{"formula": "BeNaSb", "sg": "P63/mmc", "case": "temperature: 900, bands: hse06, carriers: holes, doping: 19", "xc": "strained cells' stresses (r2SCAN+rVV10)", "AMSET input longitudinal modulus [GPa]": 76}
{"formula": "Ba3O4Zn", "sg": "R-3c", "case": "temperature: 900, bands: hse06, carriers: holes, doping: 19", "xc": "strained cells' stresses (r2SCAN+rVV10)", "AMSET input longitudinal modulus [GPa]": 129}
{"formula": "CdInSbTe", "sg": "R3m", "xc": "strained cells' stresses (r2SCAN+rVV10)", "AMSET input longitudinal modulus [GPa]": 68}
{"formula": "CaMgS2", "sg": "R-3m", "xc": "strained cells' stresses (r2SCAN+rVV10)", "AMSET input longitudinal modulus [GPa]": 134}
{"formula": "ReTe2 (rhenium ditelluride)", "sg": "P-1", "xc": "strained cells' stresses (r2SCAN+rVV10)", "AMSET input longitudinal modulus [GPa]": 79}
{"formula": "B4MoY", "sg": "Pbam", "xc": "strained cells' stresses (r2SCAN)", "AMSET input longitudinal modulus [GPa]": 487}